Relaxed structures from a DFT study of pyridine adsorbed on bare diamond(100), with symmetric dimers (2×1)

They can include metastable forms and reference structures, such as a clean host or a free molecule. Learned potentials proposed many of the starting structures, and made any amorphous part.

A slab (C133H21N), relaxed in r2SCAN+rVV10 with the first 64 atoms held:
155
Lattice="10.0616 0 0 0 10.0616 0 0 0 28" pbc="T T F"
H 0.001 0.067 5
H 2.516 0.067 5
H 5.032 0.066 5
H 7.547 0.067 5
H 0.001 2.549 5.038
H 2.516 2.549 5.038
H 5.032 2.549 5.038
H 7.547 2.549 5.038
H 0 5.096 5.001
H 2.516 5.096 5.001
H 5.031 5.096 5.001
H 7.546 5.096 5.001
H 0 7.579 5.038
H 2.516 7.579 5.038
H 5.031 7.579 5.038
H 7.546 7.579 5.038
C 0.001 0.481 6.013
C 2.516 0.481 6.013
C 5.032 0.481 6.013
C 7.547 0.481 6.013
C 0.001 2.103 6.038
C 2.516 2.103 6.038
C 5.032 2.103 6.038
C 7.547 2.103 6.038
C 0.001 5.511 6.014
C 2.516 5.511 6.014
C 5.031 5.511 6.014
C 7.547 5.511 6.014
C 0 7.133 6.038
C 2.516 7.133 6.038
C 5.031 7.133 6.038
C 7.547 7.133 6.038
C 1.258 0.115 6.818
C 3.774 0.115 6.818
C 6.289 0.115 6.818
C 8.805 0.115 6.818
C 1.258 5.146 6.818
C 3.774 5.146 6.818
C 6.289 5.146 6.818
C 8.804 5.146 6.818
C 1.258 2.451 6.853
C 3.774 2.451 6.853
C 6.289 2.451 6.853
C 8.805 2.451 6.853
C 1.258 7.481 6.852
C 3.774 7.481 6.853
C 6.289 7.481 6.853
C 8.804 7.481 6.853
C 1.258 3.819 7.641
C 3.774 3.819 7.641
C 6.289 3.819 7.641
C 8.804 3.819 7.641
C 1.258 8.85 7.641
C 3.774 8.85 7.641
C 6.289 8.85 7.641
C 8.804 8.85 7.641
C 1.258 1.255 7.83
C 3.774 1.255 7.829
C 6.289 1.255 7.83
C 8.805 1.255 7.829
C 1.258 6.286 7.829
C 3.774 6.286 7.83
C 6.289 6.286 7.83
C 8.804 6.286 7.83
C 0.001 3.821 8.565
C 2.516 3.821 8.566
C 5.028 3.82 8.559
C 7.55 3.82 8.559
C 2.521 8.848 8.576
C 7.55 8.85 8.563
C 10.058 8.848 8.575
C 5.028 8.85 8.562
C 0.001 1.256 8.682
C 2.516 1.256 8.682
C 5.029 1.259 8.675
C 7.55 1.259 8.675
C 2.52 6.292 8.69
C 5.028 6.289 8.677
C 7.55 6.289 8.678
C 10.059 6.291 8.689
C 0.002 2.564 9.437
C 2.515 2.564 9.437
C 5.03 2.564 9.432
C 7.549 2.564 9.432
C 5.034 7.593 9.438
C 7.543 7.593 9.439
C 2.53 7.593 9.468
C 10.05 7.593 9.465
C 0 0.012 9.603
C 2.518 0.011 9.604
C 5.029 0.019 9.585
C 7.55 0.018 9.586
C 0 5.046 9.603
C 2.518 5.047 9.604
C 5.029 5.038 9.584
C 7.55 5.039 9.585
C 1.259 2.566 10.274
C 3.773 2.567 10.271
C 6.29 2.567 10.264
C 8.805 2.566 10.271
C 1.258 7.595 10.291
C 3.815 7.595 10.323
C 6.286 7.596 10.263
C 8.769 7.595 10.318
C 1.259 0.011 10.547
C 3.779 0.013 10.542
C 6.288 0.014 10.5
C 8.802 0.016 10.541
C 1.259 5.046 10.547
C 3.779 5.044 10.542
C 6.288 5.044 10.5
C 8.802 5.042 10.54
C 6.288 6.416 11.23
C 1.259 1.376 11.33
C 3.775 1.377 11.324
C 6.29 1.373 11.313
C 8.804 1.377 11.323
C 3.775 3.708 11.348
C 6.29 3.712 11.338
C 8.804 3.707 11.348
C 1.259 6.408 11.337
C 6.287 8.734 11.255
C 1.259 3.709 11.354
C 3.809 6.4 11.354
C 8.775 6.394 11.353
C 1.259 8.738 11.362
C 3.809 8.747 11.379
C 8.776 8.752 11.377
C 0 1.849 12.009
C 2.518 1.849 12.008
C 5.035 1.85 11.997
C 7.544 1.848 12.001
C 0 3.224 12.024
C 2.518 3.225 12.025
C 5.035 3.225 12.015
C 7.544 3.226 12.017
C 2.53 6.877 12.02
C 10.048 6.877 12.019
C 2.531 8.253 12.029
C 10.049 8.256 12.033
C 5.099 6.758 12.125
C 7.485 6.771 12.09
C 5.099 8.378 12.143
C 7.487 8.364 12.109
C 5.515 6.27 13.536
H 5.457 5.184 13.632
C 7.003 6.771 13.578
C 7.008 8.333 13.594
C 5.528 8.846 13.555
H 5.5 9.937 13.633
H 7.605 6.271 14.335
H 7.608 8.814 14.365
C 4.746 6.993 14.596
N 4.741 8.266 14.631
H 4.194 6.444 15.357
